Computed values

A 2D form of Pt2Se3Te [#10] (1 layer) was studied in LDA, where its theoretical smallest direct gap equals 0.816 eV.